First-principles data

Task: estimate the r2SCAN meta-GGA result for a Ga atom (bonded to 4 O; 3.18 Å from the defect) at an O vacancy (charge +2; the missing O was bonded to 1 In, 1 Ga and 1 Zn; nearest metals Zn at 2.2 Å, Ga at 2.5 Å, In at 2.7 Å, Ga at 3.2 Å and In at 3.4 Å) in amorphous InGaZnO4 (cooled at 3 K/ps) (remark: not checked against measurements; a learned potential made the glass; without the cell's charged background, about 0.2 eV higher per unit of positive charge; with the core hole its sign may differ).
Answer: initial-state Ga 1s binding-energy shift (relative to its element's mean in the defect-free film) 0.12 eV and initial-state Ga 1s binding-energy shift (relative to the same atom without the defect) 0.15 eV

Task: estimate the r2SCAN meta-GGA result for a Ga atom (bonded to 4 O; 3.36 Å from the defect) at an O vacancy holding one H (charge +1; as H on metal; the missing O was bonded to 4 Ga; nearest metals Ga at 1.8 Å, Ga at 2.1 Å, Ga at 2.2 Å, Ga at 2.3 Å and Ga at 3.4 Å) in Ga₂O₃ in the amorphous phase (remark: not checked against measurements; a learned potential made the glass; without the cell's charged background, about 0.2 eV higher per unit of positive charge; with the core hole its sign may differ).
Answer: initial-state Ga 1s binding-energy shift (relative to its element's mean in the defect-free film) 0.26 eV and initial-state Ga 1s binding-energy shift (relative to the same atom without the defect) 0.19 eV

Q: What does r2SCAN meta-GGA give for a Ga atom (neighbours O at 1.82, 1.87, 1.88 and 1.88 Å; nearest metal Ga at 2.87 Å; 3.72 Å from the defect) at interstitial H (charge +1; as a hydroxyl; nearest metals In at 2.5 Å, In at 2.7 Å, Ga at 3.0 Å, In at 3.2 Å and In at 3.3 Å) in non-crystalline In–Ga–Zn oxide with [In]:[Ga]:[Zn] = 1:4:1 (remark: not checked against measurements; a learned potential made the glass; without the cell's charged background, about 0.2 eV higher per unit of positive charge; with the core hole its sign may differ)?
A: The initial-state Ga 1s binding-energy shift (relative to its element's mean in the defect-free film) is 0.32 eV and the initial-state Ga 1s binding-energy shift (relative to the same atom without the defect) is 0.56 eV.

Q: What does r2SCAN meta-GGA give for a Ga atom (bonded to 4 O; 3.06 Å from the defect) at an O vacancy holding two H (charge 0; as two H on metals; the missing O was bonded to 2 In and 1 Ga; nearest metals In at 1.8 Å, Ga at 1.8 Å, In at 2.3 Å, Ga at 3.1 Å and Ga at 3.2 Å) in non-crystalline In–Ga–Zn oxide with [In]:[Ga]:[Zn] = 1:3:2 (remark: not checked against measurements; a learned potential made the glass; with the core hole its sign may differ)?
A: The initial-state Ga 1s binding-energy shift (relative to its element's mean in the defect-free film) is 0.05 eV and the initial-state Ga 1s binding-energy shift (relative to the same atom without the defect) is -0.04 eV.

Task: estimate the r2SCAN meta-GGA result for a Ga atom (bonded to 4 O; 3.68 Å from the defect) at interstitial H (charge -1; as H on metal; nearest metals Ga at 1.6 Å, In at 2.1 Å, Ga at 2.9 Å, Ga at 3.3 Å and Ga at 3.7 Å) in non-crystalline In–Ga–Zn oxide with [In]:[Ga]:[Zn] = 2:1:1 (remark: not checked against measurements; a learned potential made the glass; usually not the lowest form at this charge; includes a lasting rearrangement of the glass; without the cell's charged background, about 0.2 eV higher per unit of positive charge; with the core hole its sign may differ).
Answer: initial-state Ga 1s binding-energy shift (relative to its element's mean in the defect-free film) 0.08 eV and initial-state Ga 1s binding-energy shift (relative to the same atom without the defect) 0.01 eV

Task: estimate the r2SCAN meta-GGA result for a Ga atom (neighbours O at 1.90, 1.96, 1.99 and 2.17 Å; H at 1.67 Å; nearest metal Ga at 3.05 Å; 1.67 Å from the defect) at an O vacancy holding one H (charge +1; as H on metal; the missing O was bonded to 1 In and 2 Ga; nearest metals Ga at 1.8 Å, Ga at 2.2 Å, In at 2.5 Å, Ga at 2.8 Å and In at 3.6 Å) in amorphous indium-gallium oxide (1:1 In:Ga) (remark: not checked against measurements; a learned potential made the glass; without the cell's charged background, about 0.2 eV higher per unit of positive charge; with the core hole its sign may differ).
Answer: initial-state Ga 1s binding-energy shift (relative to its element's mean in the defect-free film) 0.26 eV and initial-state Ga 1s binding-energy shift (relative to the same atom without the defect) 0.19 eV

Task: estimate the r2SCAN meta-GGA result for a Ga atom (bonded to 4 O; 2.50 Å from the defect) at interstitial H (charge +1; as a hydroxyl; nearest metals Zn at 2.4 Å, Ga at 2.4 Å, Ga at 2.5 Å, Ga at 2.5 Å and Zn at 2.6 Å) in amorphous In-Ga-Zn oxide (In:Ga:Zn = 1:3:6) (remark: not checked against measurements; a learned potential made the glass; includes a lasting rearrangement of the glass; without the cell's charged background, about 0.2 eV higher per unit of positive charge; with the core hole its sign may differ).
Answer: initial-state Ga 1s binding-energy shift (relative to its element's mean in the defect-free film) 0.24 eV and initial-state Ga 1s binding-energy shift (relative to the same atom without the defect) -0.04 eV